At the r²SCAN level, In2GaAlN4 [Imm2] ((001) in-plane biaxial strain of -1%) shows an electron effective mass m* of 0.15 m₀.